[PET-MAD-S 1.6 (machine-learned potential)] CdHgTe2 [P-4m2], +1% uniaxial strain along [100]: cell volume per atom = 35.4 Å3/atom
[optB88-vdW] TiVO4 [I-4m2]: computed energy gap = 0.00 eV
[PW91] BaPI [Cc]: B0 = 28 GPa
[PBEsol] Fe2CoNi [I-4m2], +2.4% uniaxial strain along [110], other dimensions held: average DOS within approximately ±0.2 eV of the Fermi level = 0.869 states/eV per atom, mean carrier speed at the Fermi energy = 2.873 10⁵ m/s, spin polarisation in the vicinity of the Fermi level = -53.30 %, maximum local spin moment = 2.579 μB, strain energy = 6.339 meV/atom, stress along the uniaxial loading direction (positive for tension) = 8.098 GPa